Computed values

ZrO2:Ga,V (9.38 and 9.38 cat%, respectively) in the monoclinic P21/c phase, cell and ions relaxed to zero stress, single Zr26Ga3V3O64 SQS cell
functional: r2SCAN+rVV10
mean Born effective charge on Ga atoms: 3.48 e
mean Born effective charge on Zr atoms: 5.37 e
mean Born effective charge on V atoms: 5.44 e
mean Born effective charge on O atoms: -2.60 e